crystal  space group  system  method  remark  result
MgPd6Ga8  -  (10-11) thin film, around 12 Å in thickness, indices relative to the ordered structure's axes  DFT (r2SCAN)  -  DOS within ~0.2 eV of EF 0.284 states/eV per atom
Ba2CoN2  No. 139  -  hybrid DFT (HSE06)  -  DOS within ~0.2 eV of EF 0.284 states/eV per atom; spin polarization near the Fermi level 100 %; maximum atom-resolved spin moment 1.279 μ_B
InAuSb2(11-20) surface  No. 156  4.3 Å thick  PBEsol+D3(BJ)  -  DOS within ~0.2 eV of EF 0.775 states/eV per atom
ZrAuAl2  -  (001) thin film, around 13 Å in thickness, indices relative to the ordered structure's axes  hybrid DFT (HSE06)  -  DOS within ~0.2 eV of EF 0.554 states/eV per atom
CaAu2AgZn2(11-20) surface  No. 164  8.9 Å thick  SG4  doubtful  DOS within ~0.2 eV of EF 0.426 states/eV per atom
ZrTa2Si2(101) surface  No. 127  9.3 Å thick  SOGGA  -  DOS within ~0.2 eV of EF 0.621 states/eV per atom
CoPtNiSi3(11-20) surface  No. 160  7.4 Å thick  hybrid DFT (HSE06)  doubtful: the cells may differ in a second way, such as a distortion that only some of them made, so their differences needn't come from the stated change  DOS within ~0.2 eV of EF 0.337 states/eV per atom
Mg5Pd(101) surface  No. 123  12.4 Å thick  hybrid DFT (HSE06)  -  DOS within ~0.2 eV of EF 0.326 states/eV per atom